Simulation summary

formula & system & functional & remark & E$_{seg}$ at the most stable segregation site, relative to a substitutional site in bulk IrAl (negative if bound) [eV] \\
\hline
W substituting for Al at the Σ5 (310)[001] symmetric tilt grain boundary in IrAl with the CsCl structure & areal solute density 1/0.85 nm⁻² & DFT (r2SCAN) & not checked against measurements & -2.44 \\